DFT results

ZnO, Ag_Zn-H_i complex, charge +1, spin 1/2, about Cs symmetry, nucleus: Zn with 4 O at 1.94 to 2.01 Å, 3.03 Å from the atom with the most spin, mean of 2 alike by hybrid DFT (HSE06) (remark: sensitive to the k-mesh; the isotropic part lacks core polarization) -> ⁶⁷Zn HFC tensor eigenvalue of least magnitude -5.20 MHz, zinc-67 hyperfine interaction along the principal axis of intermediate coupling strength -7.19 MHz, largest-magnitude principal value of the ⁶⁷Zn hyperfine tensor -8.42 MHz
amorphous multicomponent oxide with In, Ga and Zn cations in a mole ratio of 5:1:6, Zn atom (neighbours O at 1.92, 1.97, 1.97 and 2.04 Å; nearest metal Zn at 2.67 Å; 3.81 Å from the defect) at interstitial H (charge +1; as a hydroxyl; nearest metals Ga at 2.4 Å, In at 2.6 Å, Zn at 2.9 Å, In at 3.1 Å and In at 3.2 Å) by DFT (r2SCAN) (remark: not checked against measurements; a learned potential made the glass; without the cell's charged background, about 0.2 eV higher per unit of positive charge; with the core hole its sign may differ) -> Zn 1s XPS binding energy shift (initial-state approximation) referenced to the mean of all Zn sites in the defect-free film 0.01 eV, initial-state Zn 1s core-level binding energy shift relative to the same atom in the defect-free structure 0.27 eV
fluorinated monoclinic HfO2(001), with 7.6 bridging F per nm², then modified (added HF: 0.9 per nm²), recoil ejection of F from the surface, PKA: outermost F with 1 F–Hf bond to the surface, direction: outward normal, cell: 1.06 nm², temperature: 0 K by r2SCAN molecular dynamics (remark: not checked against measurements; the fragment may still share charge with the slab where its flight was stopped) -> estimated kinetic energy remaining in the outward motion of F once free of the surface, given a recoil of 8.155 eV 0.13 eV
surface reaction CH3CH(CH3)OH_ads → CH3C(CH3)OH_ads + H_ads on Mo(110) with 1.7 × 10¹⁴ cm⁻² of preadsorbed C6H6, surface cell area 1.75 nm² by harmonic transition-state theory on rev-vdW-DF2 (remark: this method missed its lab check on clean surfaces' barriers; may be too fast, as any rise to the separated fragments isn't counted) -> log10 of the forward rate coefficient in s⁻¹ at 200 °C 4.5, log10 of the forward rate coefficient in s⁻¹ at 300 °C 6.0, log10 of the forward rate coefficient in s⁻¹ at 400 °C 7.0